Simulation summary

| crystal | system | theory | remark | result |
|---|---|---|---|---|
| SiH(NMe2)3 adsorbed on β-Si3N4(0001) with 6.0 F and 6.0 NH per nm² | molecular adsorbate, areal density 0.67 nm⁻² | r2SCAN+rVV10 | - | shortest nonbonded H···H distance between adsorbate and surface 2.31 Å; largest change in Si-H bond length on adsorption 0.024 Å; largest change in Si-N bond length on adsorption -0.010 Å |
| Sn(NMe2)4 adsorbed on Si(111), with one H on each top Si atom | molecular adsorbate, areal density 0.87 nm⁻² | r2SCAN+rVV10 | - | shortest nonbonded H···H distance between adsorbate and surface 2.42 Å |
| SiH4 adsorbed on chlorinated α-Al2O3(0001), with 5.1 terminal Cl and 5.1 bridging OH per nm² | coverage 0.73 per nm², intact | r2SCAN+rVV10 | - | shortest nonbonded H···H distance between adsorbate and surface 1.80 Å; largest change in Si-H bond length on adsorption 0.018 Å |
| Zr(NEtMe)4 adsorbed on TiN(111), with a full layer of NH in the places of the next N | molecular adsorbate, areal density 0.68 nm⁻² | r2SCAN+rVV10 | an idealized termination | shortest nonbonded H···H distance between adsorbate and surface 2.04 Å; largest change in Zr-N bond length on adsorption -0.015 Å; largest change in C-H bond length on adsorption 0.011 Å |
| SiMe4 adsorbed on Ge(100)-(2×1), with one H on each dimer atom | molecular adsorbate, areal density 0.78 nm⁻² | r2SCAN+rVV10 | - | shortest nonbonded H···H distance between adsorbate and surface 2.34 Å |
| BuNH2 adsorbed on diamond(100)-(2×1), with one H on each dimer atom | molecular adsorbate, areal density 0.99 nm⁻² | r2SCAN+rVV10 | - | shortest nonbonded H···H distance between adsorbate and surface 2.25 Å |
| SiH3(NiPr2) on OH-terminated 4H-SiC(0001), all top-layer Si dangling bonds capped by OH | molecular adsorbate, areal density 1.02 nm⁻² | r2SCAN+rVV10 | an idealized termination | shortest nonbonded H···H distance between adsorbate and surface 2.11 Å |
| H2 adsorbed on dried amorphous SiO2, with strained, exposed Si and 1.4 free OH per nm² | coverage 0.69 per nm², intact | r2SCAN+rVV10 | one small patch, and a learned potential made the glass; the surface is metastable, as it has a lower form | shortest nonbonded H···H distance between adsorbate and surface 2.12 Å; largest Δr(H–H) upon adsorption 0.005 Å |